[r²SCAN+rVV10] hydroxylated monoclinic ZrO2(001), with 7.5 bridging OH per nm², C atom (in C2H3O2; bonded to 2 O and C) of reacted acetic acid (split into C2H3O2 (on Zr) and H (on O)), coverage 0.93 per nm² (remark: other products may be lower): shortest bond length C-O = 1.25 Å, longest bond length C-O = 1.28 Å, bond length C-C = 1.50 Å, height above the adsorbate-free surface's top heavy atom = 1.8 Å